Simulation summary

With GGA-PBEsol, we obtain for a neutral vacancy on the Sb sublattice (V_Sb) in filled skutterudite Co4SnSb12 (34-atom simulation cell) a DOS within ~0.4 eV of EF of 0.253 states/eV per atom.

Calculations on AgAu3GeSb3 (space group Pm-3m) with PET-OMat-S (machine-learned potential) yield a bulk modulus of 76 GPa.

With GGA-PBEsol, we obtain for substitutional P on the Si site (P_Si) (site 2 of 4) in CSi7 (space group P-4m2) (1 out of 28) a substitution energy of 0.5 eV.

Calculations on substitutional Hf on the Zr site (Hf_Zr) in ZrCuGa (space group F-43m) (1 out of 8) with r²SCAN yield a substitution energy of 0.3 eV.

With r²SCAN, we obtain for a neutral vacancy on the Ga sublattice (V_Ga) (site 3 of 3) in Ga4N3P (space group Pmn2_1) (32-atom simulation cell) a net magnetic moment of the simulation cell (spin only) of 3 μ_B and a largest atomic spin magnetic moment of 0.607 μ_B.

With GGA-PBEsol, we obtain for a (101) film of WRh3Al2 (about 11 Å thick ({301} on the underlying tetragonal axes)) a DOS within ~0.2 eV of EF of 0.484 states/eV per atom.

With GGA-PBEsol, we obtain for a (010) slab of double perovskite Ca2NiWO6 (8.3 Å thick film) a surface energy of 1.4 J/m².

Calculations on LaCrCl3F3 (space group Fmm2) with PBEsol+U (remark: doubtful) yield an electron effective mass of 1.22 mₑ.